Calculated properties

| Compound | Space group | System | Theory | Remark | E$_{f}$ [eV] |
|---|---|---|---|---|---|
| GeSb$_{2}$Te$_{4}$ | R3m | neutral Ge vacancy defect (Vac$_\text{Ge}$), 28-atom cell, from the pure elements | rev-vdW-DF2 | - | 1.04 |
| MgIr2O4 | Fd-3m | neutral Mg-on-Ir antisite, 28-atom cell, from the pure elements | DFT-LDA | doubtful: it includes the strain energy of another functional's geometry | -6.42 |
| Si | I41/amd | neutral Si interstitial, under +1% of biaxial strain in the (001) plane, 32-atom cell, from the pure elements | optB88-vdW | doubtful: it includes the strain energy of another functional's geometry | 4.28 |
| NbO$_{2}$ | I4$_{1}$/a | neutral Nb vacancy defect (Vac$_\text{Nb}$), 24-atom cell, Nb-rich | DFT (PBEsol) | - | 2.95 |
| Ge3N4 | I-43d | neutral Ge interstitial, 28-atom cell, N-rich | r2SCAN meta-GGA | doubtful: it includes the strain energy of another functional's geometry | 7.93 |
| zinc-blende InSb | F-43m | neutral In vacancy, 32-atom cell, In-rich | rSCAN | doubtful: it includes the strain energy of another functional's geometry | 2.93 |
| Zr$_{2}$HfSiO$_{8}$ | Cmmm | neutral antisite Zr on the Hf sublattice (Zr$_\text{Hf}$), 48-atom cell, from the pure elements | MACE-MPA-0 (machine-learned potential) | - | 0.59 |
| ordered Hg$_{0.5}$Zn$_{0.5}$Te | P3m1 | neutral Hg vacancy defect (Vac$_\text{Hg}$), 36-atom cell, from the pure elements | PBE+D4 | doubtful: it includes the strain energy of another functional's geometry | 0.86 |
| ordered Mg$_{0.5}$Zn$_{0.5}$O | Amm2 | neutral interstitial O (O$_\text{i}$), under -0.5% of biaxial strain in the (10-10) plane, 32-atom cell, from the pure elements | DFT (PBE) | doubtful: it includes the strain energy of another functional's geometry | 2.34 |
| Hf5Si3 | P63/mcm | neutral H interstitial, 32-atom cell, Si-rich | DFT (PBE) | - | -0.22 |
| ordered HfS$_{0.5}$Se$_{0.5}$Te | P3m1 | neutral F in an interstitial position (F$_\text{i}$), 24-atom cell, from the pure elements | DFT-LDA | doubtful: it includes the strain energy of another functional's geometry | -3.33 |
| wurtzite ZnSe | P63mc | neutral Se vacancy, 36-atom cell, Se-rich | PBE+D3 | doubtful: it includes the strain energy of another functional's geometry | 3.77 |
| ordered Hf$_{0.25}$Zr$_{0.5}$Ti$_{0.25}$Si | Pm | neutral antisite Ti on the Zr sublattice (Ti$_\text{Zr}$) (site 2 of 2), 32-atom cell, from the pure elements | DFT (PBEsol) | - | 0.40 |
| Ga8Te3Se3S2 | P3m1 | neutral Se vacancy (site 2 of 3), 48-atom cell, from the pure elements | PBE+D3(BJ) | - | 3.06 |
| CuAu-ordered GaP$_{0.5}$As$_{0.5}$ | - | neutral P vacancy defect (Vac$_\text{P}$), 32-atom cell, from the pure elements | MACE-MPA-0 (machine-learned potential) | - | 2.81 |
| GeSi$_{13}$ | R3m | neutral Si vacancy defect (Vac$_\text{Si}$) (site 1 of 13), 42-atom cell, Si-rich | DFT (PBEsol) | doubtful | 3.32 |
| GeSi$_{2}$ | C2/m | neutral antisite Si on the Ge sublattice (Si$_\text{Ge}$), 36-atom cell, Ge-rich | RPBE | doubtful: it includes the strain energy of another functional's geometry | -0.11 |
| CoZnO$_{2}$ | P-4m2 | neutral antisite Co on the Zn sublattice (Co$_\text{Zn}$), 32-atom cell, from the pure elements | DFT (PBEsol) | - | 1.45 |
| ordered Sc$_{0.5}$Al$_{0.5}$N | P4/mmm | neutral Sc vacancy defect (Vac$_\text{Sc}$), 64-atom cell, from the pure elements | DFT (PBEsol) | - | 9.09 |
| ZrSSe | P-6m2 | neutral antisite Se on the S sublattice (Se$_\text{S}$), 24-atom cell, from the pure elements | PET-OMat-S (machine-learned potential) | doubtful: it includes the strain energy of another functional's geometry | 0.33 |
| Cs$_{2}$TiGe$_{3}$O$_{9}$ | P6$_{3}$/m | neutral Ge vacancy defect (Vac$_\text{Ge}$), 30-atom cell, from the pure elements | MACE-MPA-0 (machine-learned potential) | - | 9.96 |
| MnAl$_{2}$O$_{4}$ spinel | Fd-3m | neutral Mn vacancy defect (Vac$_\text{Mn}$), 56-atom cell, from the pure elements | DFT (PBE) | - | 3.29 |
| ordered Ga$_{0.5}$Al$_{0.5}$P | P-4m2 | neutral Ga vacancy defect (Vac$_\text{Ga}$), 32-atom cell, from the pure elements | DFT (PBE) | - | 4.56 |
| ordered Mg$_{0.25}$Zn$_{0.75}$O | R3m | neutral Zn vacancy defect (Vac$_\text{Zn}$) (site 3 of 3), 32-atom cell, from the pure elements | DFT (PBE) | - | 5.37 |